Calculated properties

formula	space group	case	functional	remark	result
CdCl2	R-3m	-1% biaxial strain in the (0001) plane	PBE+D3(BJ)	-	low-frequency dielectric constant 7
Pb3SSeTe	P3m1, trigonal	-	SevenNet-l3i5 (machine-learned potential)	-	formation energy -0.5 eV/atom
Cs2Pb2Cl5Br	Cmmm	+3% shear strain between [010] and [100]	PBEsol	-	ΔE vs. the undeformed cell 0.312 meV/atom; shear stress σs 0.095 GPa
HfGeSi	F222, orthorhombic	-	r2SCAN	-	cell volume per atom 17 A^3/atom
ZrTaC2	P3m1, trigonal	-	PET-OMat-S (machine-learned potential)	-	energy per atom referenced to the P-3m1 atomic arrangement -25.94 meV/atom
ordered In0.5Ga0.5S	P-6m2, hexagonal	-	PBE+D3(BJ)	-	mass per unit volume 4.347 g/cc; mean nearest-neighbour distance 2.441 Å; a 3.729 Å; cell parameter along the c axis 15.78 Å; mean distance d_avg of the 3 nearest atoms from the S site 2.441 Å
SnGeO2	-	sheet	PET-OMAD-S (machine-learned potential)	doubtful: it relaxed to a cell whose proportions differ from the given one's by over 8%	average in-plane Young's modulus Y2D 42.02 N/m
Ge2SeTe	-	sheet, -1% uniaxial strain in its plane, at right angles to a shortest lattice vector	r2SCAN+rVV10	-	harmonic mean of the directional hole effective masses 0.134 mₑ; ΔE vs. the undeformed cell 0.368 meV/atom; uniaxial stress (tension positive) -0.392 N/m